Calculated properties

According to transition-state theory on HSE06-D3(BJ)//r2SCAN+rVV10, the reaction O-H* + Hf(NMe2)4 → O-Hf(NMe2)3* + HNMe2 (Hf(NMe2)4 = tetrakis(dimethylamido)hafnium) at a full inhibitor layer of pinacolborane (bound by HBpin + H* → BC6H12O2* + H2; 3.3 per nm²) on amorphous HfO₂ surface with an OH density of 6.7 nm⁻² (1.19 nm² cell, gas at 10 Pa) (remark: not checked against measurements; from a constrained structure, not a true saddle; one patch of a glass that a learned potential made; with estimated vibrations) has a log10 of the rate constant of the reaction from the adsorbed state in s⁻¹ (250 °C) of -55.7.
According to rev-vdW-DF2//r2SCAN+rVV10, the reaction Ru(EtCp)2 → Ru(EtCp)* + EtCp* (Ru(EtCp)2 = bis(ethylcyclopentadienyl)ruthenium) at a full inhibitor layer of octylphosphonic acid (bound by OctPO3H2 → PC8H18O3* + ½ H2; 5.4 per nm²) on clean Cu(111) surface (1.48 nm² cell) (remark: not checked against measurements; a surface atom is drawn up, over an unknown barrier; from a constrained structure, not a true saddle; the inhibitors move aside, over an unknown barrier) has a transition-state energy (relative to the separated reactants) of 8.85 eV and an activation barrier (from the adsorbed state) of 9.27 eV.
At the transition-state theory on ωB97M-V//r2SCAN+rVV10 level, H2 adsorbed on amorphous WO3 with 4.1 OH per nm² (a model of tungsten's native oxide), carrying the product of O-H* + Ru(cymene)(chd) → O-Ru(chd)(cymene·H)* (1.46 nm² cell, gas at 10 Pa) (remark: not checked against measurements; one patch of a glass that a learned potential made) shows a log10 of the equilibrium fractional coverage by the intact molecule, ignoring reactions (250 °C) of -7.0.
At the rev-vdW-DF2//r2SCAN+rVV10 level, the reaction Ru(tmm)(CO)3 → Ru(tmm)(CO)2* + CO (Ru(tmm)(CO)3 = tricarbonyl(trimethylenemethane)ruthenium) at a full inhibitor layer of 1,3-diisopropylimidazol-2-ylidene (bound by IiPr + H* → C9H17N2*; 0.7 per nm²) on methylated amorphous SiO₂ with 2.8 Si-CH₃/nm² and 1.4 OH/nm² (model of SiOCH) (1.45 nm² cell) (remark: not checked against measurements; from a constrained structure, not a true saddle; one patch of a glass that a learned potential made; the slab may have a lower form) shows a transition-state energy (relative to the separated reactants) of 2.14 eV, an activation barrier (from the adsorbed state) of 2.65 eV and a shift of the transition-state energy by the inhibitor (inhibited less uninhibited surface, each at its best site) of 0.93 eV.
According to transition-state theory on ωB97M-V//r2SCAN+rVV10, the reaction Mo(CO)2(NO)* + H2 → Mo(CO)(NO)(H2)* + CO (with further changes of bonds, with the co-reactant's H-H bond parted) on hydroxylated monoclinic ZrO2(-111), with 4.5 bridging OH per nm², carrying the product of O-H* + Mo(MeCp)(CO)2(NO) → O-Mo(CO)2(NO)* + MeCpH (1.33 nm² cell, gas at 10 Pa) (remark: not checked against measurements; other bonds change too; the reference surface relaxed to a lower form) has a log10 of the net rate per site in s⁻¹, ignoring competing reactions (150 °C) of -5.2, a log10 of the net rate per site in s⁻¹, ignoring competing reactions (250 °C) of -3.6, a log10 of the net rate per site in s⁻¹, ignoring competing reactions (350 °C) of -2.5 and a log10 of the net rate per site in s⁻¹, ignoring competing reactions (450 °C) of -1.8.
According to optB88-vdW//r2SCAN+rVV10, the reaction HfCp(NMe2)3 → Hf(C5H5)(NMe2)2* + NMe2* (HfCp(NMe2)3 = (cyclopentadienyl)tris(dimethylamido)hafnium) on clean NiAl(110) (0.92 nm² cell) (remark: not checked against measurements) has a reaction energy (from the separated reactants to the adsorbed products) of -1.01 eV.
At the rev-vdW-DF2//r2SCAN+rVV10 level, the reaction O-H* + MoF6 → O-MoF5* + HF (with that O pulled off the surface in the product's settled form) on hydroxylated (0001) surface of wurtzite ZnO with 5.6 bridging OH groups per nm² (1.08 nm² cell) (remark: r2SCAN+rVV10 missed its lab check on barriers; the polar slab has an unscreened field; the saddle may be that of another motion) shows a transition-state energy (relative to the separated reactants) of -1.83 eV and a largest barrier from a minimum on the path itself of 1.25 eV.
According to r2SCAN+rVV10, the reaction RuCpEt(CO)2 → Ru(C5H5)Et(CO)* + CO* (RuCpEt(CO)2 = dicarbonyl(cyclopentadienyl)(ethyl)ruthenium) at a full inhibitor layer of acetic acid (bound by AcOH → C2H3O2* + ½ H2; 5.6 per nm²) on bare TiN(100) (1.78 nm² cell) (remark: an unconfirmed saddle) has a reacting Ru-C distance at the transition state of 3.20 Å and a reacting C-Ti distance at the transition state of 7.16 Å.
At the RPBE//r2SCAN+rVV10 level, the reaction RuCpEt(CO)2 → Ru(C5H5)(CO)2* + Et* (RuCpEt(CO)2 = dicarbonyl(cyclopentadienyl)(ethyl)ruthenium) on clean Co(0001) surface (0.84 nm² cell) (remark: r2SCAN+rVV10 missed its lab check on barriers; a lower path may exist; a structure isn't fully relaxed) shows an activation barrier (from the adsorbed state) of 0.68 eV and a transition-state energy (relative to the separated reactants) of 1.11 eV.
At the r2SCAN+rVV10 level, isopropoxodimethylaluminium adsorbed on a full inhibitor layer of aniline (bound by aniline → C6H6N* + ½ H2; 2.7 per nm²) on clean W(110) surface (1.48 nm² cell) shows a shortest distance from the molecule's Al to an inhibitor's N of 2.01 Å, a height of the precursor's Al above the undisturbed layer's top heavy atom of -0.5 Å and a net Bader charge of the adsorbed molecule of 0.01 e.
At the r2SCAN+rVV10 level, the reaction O-H* + MoCl5 → O-MoCl4* + HCl at a full inhibitor layer of (dimethylamino)dimethyl(3,3,3-trifluoropropyl)silane (bound by SiMe2(C2H4CF3)(NMe2) + H* → SiC5H10F3* + C2H7N; 1.8 per nm²) on amorphous Al₂O₃ surface with an OH density of 7.2 nm⁻² (1.11 nm² cell) (remark: an unconfirmed saddle; one patch of a glass that a learned potential made; the slab has a lower form) shows a reacting H-Cl distance at the transition state of 1.52 Å, a reacting Mo-O distance at the transition state of 1.93 Å, a reacting O-H distance at the transition state of 1.25 Å and a reacting Mo-Cl distance at the transition state of 2.68 Å.
At the transition-state theory on optB88-vdW//r2SCAN+rVV10 level, the reaction Hf(NMe2)4 → Hf(NMe2)3* + NMe2* (Hf(NMe2)4 = tetrakis(dimethylamido)hafnium) on clean Ir(111) surface (1.02 nm² cell, gas at 10 Pa) (remark: r2SCAN+rVV10 missed its lab check on sticking probabilities; crowded by its periodic images; the product can fall back, so it assumes a further step that takes 1 s; the saddle may be that of another motion; with estimated vibrations) shows a log10 of the net rate per site in s⁻¹, ignoring competing reactions (150 °C) of -4.0, a log10 of the net rate per site in s⁻¹, ignoring competing reactions (250 °C) of -3.4, a log10 of the net rate per site in s⁻¹, ignoring competing reactions (350 °C) of -2.9 and a log10 of the net rate per site in s⁻¹, ignoring competing reactions (450 °C) of -2.6.
According to transition-state theory on r2SCAN+rVV10, the reaction Ge-H* + GeCl4 → Ge-Cl* + GeHCl3 on Si0.5Ge0.5(100)-(2×1), with one H on each dimer atom (1.22 nm² cell, gas at 10 Pa) (remark: this method missed its lab check on sticking probabilities; a lower path may exist; one random arrangement of the alloy) has a Arrhenius activation energy of the reaction from the adsorbed state (250 °C) of 1.16 eV, a log10 of the prefactor of the reaction from the adsorbed state in s⁻¹ (250 °C) of 12.4, a log10 of the rate constant of the reaction from the adsorbed state in s⁻¹ (250 °C) of 1.3, a log10 of the reverse rate constant in s⁻¹ (250 °C) of -1.0 and a log10 of the reaction probability per collision (250 °C) of -12.2.
At the transition-state theory on r2SCAN+rVV10 level, the reaction HfCl4 → HfCl3* + Cl* at a full inhibitor layer of pyridine (bound by pyridine → C5H4N* + ½ H2; 5.2 per nm²) on bare c-TaN(100) (distorted) (1.54 nm² cell, gas at 10 Pa) (remark: not checked against measurements; from a constrained structure, not a true saddle; its electronic state is in doubt; the ideal slab's distortion is peculiar to this cell; the product can fall back, so it assumes a further step that takes 1 s; the reference layer relaxed to a lower form; the top may be a constrained point on the way into the layer; with estimated vibrations) shows a log10 of the net rate per site in s⁻¹, ignoring competing reactions (150 °C) of -31.7, a log10 of the net rate per site in s⁻¹, ignoring competing reactions (250 °C) of -28.3 and a log10 of the net rate per site in s⁻¹, ignoring competing reactions (350 °C) of -26.0.
At the r2SCAN+rVV10 level, the reaction Ge-H* + PH2(tBu) → Ge-tBu* + PH3 (PH2(tBu) = (tert-butyl)phosphine) on dimerized Ge(100)-(2×1) surface saturated with one H atom per dimer atom (1.28 nm² cell) (remark: not checked against measurements) shows a reaction energy (from the separated reactants to the separated products) of -0.33 eV.
According to r2SCAN+rVV10, the reaction [C6H6N]* + HfCl4 → Cl* + [C6H6N]HfCl3* at a full inhibitor layer of aniline (bound by aniline → C6H6N* + ½ H2; 3.9 per nm²) on (110) face of molybdenum with a half monolayer of atomic oxygen adsorbed in threefold hollow positions (2×1 periodicity) (1.82 nm² cell) (remark: not checked against measurements; the top may be a constrained point on the way into the layer) has a transition-state energy (relative to the separated reactants) of 0.74 eV.
At the transition-state theory on optB88-vdW//r2SCAN+rVV10 level, the reaction MoCl3(μ-O)* + H2 → MoHCl2(μ-O)* + HCl on Si(100)-(2×1), with one H on each dimer atom, carrying the product of MoOCl4 → MoOCl3* + Cl* (opening one of the surface's Si-Si bonds) (1.18 nm² cell, gas at 10 Pa) (remark: not checked against measurements; a lower path may exist; other bonds change too; the precursor's own reaction is doubtful) shows a log10 of the net rate per site in s⁻¹, ignoring competing reactions (150 °C) of -9.3, a log10 of the net rate per site in s⁻¹, ignoring competing reactions (250 °C) of -7.1, a log10 of the net rate per site in s⁻¹, ignoring competing reactions (350 °C) of -5.6 and a log10 of the net rate per site in s⁻¹, ignoring competing reactions (450 °C) of -4.5.
At the transition-state theory on rev-vdW-DF2//r2SCAN+rVV10 level, bis(ethylcyclopentadienyl)ruthenium adsorbed on a full inhibitor layer of CF3C2H4SH (bound by CF3C2H4SH → C3H4SF3* + ½ H2; 5.7 per nm²), less one molecule per cell, on clean Ru(0001) surface (1.57 nm² cell) (remark: not checked against measurements; the reference layer relaxed to a lower form; with estimated vibrations) shows a log10 of the rate constant of molecular desorption in s⁻¹ (150 °C) of 12.1.
At the HSE06-D3(BJ)//r2SCAN+rVV10 level, the reaction Ru(dmbd)(CO)3 → RuC9H10O3* (in which the surface's Si-N bond parts; Ru(dmbd)(CO)3 = tricarbonyl(2,3-dimethylbutadiene)ruthenium) on Si₃N₄ (amorphous, 4.3 F and 4.3 NH per nm² of surface) (1.16 nm² cell) (remark: not checked against measurements; its edge-sharing tetrahedra may be unusually reactive; one patch of a glass that a learned potential made; the slab has a lower form) shows a reaction energy (from the separated reactants to the adsorbed products) of -0.52 eV.
According to transition-state theory on rev-vdW-DF2//r2SCAN+rVV10, HfCl4 adsorbed on a full inhibitor layer of butanethiol (bound by BuSH + OH* → C4H9S* + H2O; 3.8 per nm²), less one molecule per cell, on Ru(0001) surface covered by disordered RuO₂ with 3.8 OH/nm² (Ru native-oxide model) (1.57 nm² cell, gas at 10 Pa) (remark: not checked against measurements; its electronic state is in doubt; one patch of a glass that a learned potential made; the reference layer relaxed to a lower form; with estimated vibrations) has a log10 of the equilibrium fractional coverage by the intact molecule, ignoring reactions (250 °C) of -1.9.
At the optB88-vdW//r2SCAN+rVV10 level, the reaction O-H* + Ru(tmm)(CO)3 → O-Ru(CO)3(tmm·H)* (Ru(tmm)(CO)3 = tricarbonyl(trimethylenemethane)ruthenium) at a full inhibitor layer of (dimethylamino)trimethylsilane (bound by SiMe3(NMe2) + H* → SiC3H9* + C2H7N; 2.8 per nm²), less one molecule per cell, on wurtzite-type CoO(0001) surface with a bridging OH coverage of 5.7 nm⁻² (model of the native oxide of Co) (1.40 nm² cell) (remark: not checked against measurements; this method nearly closes the oxide's gap) shows a transition-state energy (relative to the separated reactants) of 0.59 eV, an activation barrier (from the adsorbed state) of 1.55 eV, a shift of the transition-state energy by the inhibitor (inhibited less uninhibited surface, each at its best site) of 0.43 eV and a reaction energy (from the separated reactants to the adsorbed products) of -0.55 eV.
At the transition-state theory on r2SCAN+rVV10 level, the reaction O-H* + Ru(PhEt)(Et-chd) → O-Ru(PhEt)(Et-chd·H)* (Ru(PhEt)(Et-chd) = (1-ethyl-1,4-cyclohexadiene)(ethylbenzene)ruthenium) on 4H-SiC(0001), with one OH on each top Si atom (0.98 nm² cell, gas at 10 Pa) (remark: this method missed its lab check on sticking probabilities; a lower path may exist; crowded by its periodic images; on the hexagonally stacked one of this polytype's two terraces) shows a Arrhenius activation energy of the reaction from the adsorbed state (250 °C) of 1.89 eV, a log10 of the prefactor of the reaction from the adsorbed state in s⁻¹ (250 °C) of 12.8, a log10 of the rate constant of the reaction from the adsorbed state in s⁻¹ (250 °C) of -5.4, a log10 of the reverse rate constant in s⁻¹ (250 °C) of 8.2 and a log10 of the forward rate per site in s⁻¹, ignoring the reverse reaction (250 °C) of -11.7.